MgTiWO6 (P-31c)
functional: r²SCAN
cohesive energy including spin-orbit coupling: 6.23 eV atom⁻¹